{"compound": "NiAl3", "space_group": "Pnma", "method": "r2SCAN+DMFT at 600 K with a fixed double counting, paramagnetic", "paramagnet's gap by DMFT [eV]": 0.0, "mass enhancement by DMFT": 1.04, "electronic heat capacity coefficient γ by DMFT, per formula unit [mJ/(mol K²)]": 2.4, "largest instantaneous local moment along one axis by DMFT [μB]": 0.91, "paramagnet's largest lasting local moment along one axis by DMFT [μB]": 0.00, "lab value": "band gap 0 eV (metallic, no gap)"}
{"compound": "Ni₂ScSi₂", "space_group": "I4/mmm", "method": "PBEsol+DMFT at 600 K with a fixed double counting, paramagnetic", "paramagnet's gap by DMFT [eV]": 0.0, "mass enhancement by DMFT": 1.16, "electronic heat capacity coefficient γ by DMFT, per formula unit [mJ/(mol K²)]": 9.0, "largest instantaneous local moment along one axis by DMFT [μB]": 0.97, "paramagnet's largest lasting local moment along one axis by DMFT [μB]": 0.10}